First-principles data

* orthorhombic LiPr2O3H (space group No. 71): LDA+U largest local magnetic moment (spin contribution) 1.865 Bohr magnetons
* orthorhombic PbSi2Ge3 (space group No. 44): PET-OMAD-S (machine-learned potential) isotropic shear modulus μ (Hill approximation) 28.90 GPa, isotropic Young's modulus in the Voigt–Reuss–Hill (VRH) scheme 74.61 GPa, ν (Hill average) 0.291, longitudinal wave velocity of the polycrystalline aggregate 4.211 km s⁻¹, transverse sound velocity v_t of the polycrystalline aggregate 2.287 km s⁻¹, θ_D from the mean sound velocity 263.0 K
* SrCaZnGa (space group F-43m): HSE near-Fermi-level density of states (DOS, window half-width ≈ 0.2 eV) 0.515 states/eV per atom, isotropic shear modulus μ (Hill approximation) 21.18 GPa, isotropic Young's modulus in the Voigt–Reuss–Hill (VRH) scheme 52.13 GPa, single-crystal elastic constant C11 47.67 GPa, single-crystal elastic constant C12 24.59 GPa, single-crystal elastic constant C44 31.77 GPa
* Mo2RhCo (space group Pmmm), +3.6% uniaxial strain along [001]: r2SCAN+SOC near-Fermi-level density of states (DOS, window half-width ≈ 0.2 eV) 0.599 states/eV per atom, Fermi-surface average of v_F 4.625 10⁵ m/s
* tetragonal YSi2NbO8 (space group No. 82): PET-OMat-S+D3(BJ) (machine-learned potential) B_0 215 GPa
* trigonal Al3P2As (space group No. 156), +1.5% [1-100] uniaxial strain, lateral dimensions fixed: GFN1-xTB (tight binding) E(ε) − E(0) 1.798 meV per atom, uniaxial stress (+ tensile, − compressive) 1.764 GPa
* hexagonal KInO2 (space group No. 194): SevenNet-0 (machine-learned potential) single-crystal elastic constant C44 27.02 GPa, ν (Hill average) 0.297, longitudinal wave velocity of the polycrystalline aggregate 5.175 km s⁻¹, transverse sound velocity v_t of the polycrystalline aggregate 2.778 km s⁻¹, θ_D from the mean sound velocity 373.5 K
* B2 CoSi, uniaxial strain ε = -0.5% along [001]: HSE near-Fermi-level density of states (DOS, window half-width ≈ 0.2 eV) 0.099 states/eV per atom, spin polarization near E_F 48.22 %, largest local magnetic moment (spin contribution) 1.078 Bohr magnetons, E(ε) − E(0) 0.117 meV per atom, uniaxial stress (+ tensile, − compressive) -0.923 GPa
* monoclinic Ca2VAsO7 (space group No. 8), uniaxial strain ε = -0.5% along [100]: r²SCAN (remark: without LO-TO splitting) highest Γ-point phonon frequency 940 cm-1
* monoclinic Al2Te2BrI (space group No. 8): r2SCAN+D3(BJ) lowest optical-branch frequency at the BZ center (negative for an imaginary mode) 34.57 cm-1
* W (space group Pm-3n): DFT-LDA near-Fermi-level density of states (DOS, window half-width ≈ 0.2 eV) 0.317 states/eV per atom
* monoclinic Ti2Ni3 (space group No. 12): SOGGA11 volume 13.7 Å³ per atom
* tetragonal RuCo2Al3 (space group No. 123): GGA-PBEsol ρλ product along [001] 19.48 10⁻¹⁶ Ω m²
* cubic MgAuIn (space group No. 216): DFT-LDA E_f -0.44 eV atom⁻¹
* MnCoAl (space group P4/nmm): HSE (remark: doubtful; without LO-TO splitting) highest Γ-point phonon frequency 296 cm-1
* hexagonal W2GaC (space group No. 194), at 1.5 GPa: revTPSS volume 12.9 Å³ per atom
* hexagonal Sc3NiAl5 (space group No. 189): r²SCAN E_f -0.60 eV atom⁻¹
* cubic Ba3InO (space group No. 221), +1% (001) biaxial strain: rev-vdW-DF2 near-Fermi-level density of states (DOS, window half-width ≈ 0.2 eV) 0.975 states/eV per atom
* cubic ordered SrBr0.25Cl1.75 (space group No. 215): GGA-PBEsol volume 28.1 Å³ per atom
* cubic InNbCu4 (space group No. 216): HSE near-Fermi-level density of states (DOS, window half-width ≈ 0.2 eV) 0.196 states/eV per atom, spin polarization near E_F 87.64 %, largest local magnetic moment (spin contribution) 1.685 Bohr magnetons
* orthorhombic Ni2AuGa (space group No. 65): DFT-LDA volume 12.6 Å³ per atom
* monoclinic Sr4SbAs3H4 (space group No. 8): r²SCAN crystal density 4.137 g/cm^3, average nearest-neighbor distance 1.980 Å, unit cell dimension a 8.910 Å, cell length b 9.709 Å, c-axis length 7.438 Å, β (conventional cell) 119.0 deg
* tetragonal Sn4PbSe5 (space group No. 87), at 4 GPa: DFT-LDA calculated band gap 0.00 eV
* tetragonal Ir2MgAl (space group No. 123): HSE03 B_0 197 GPa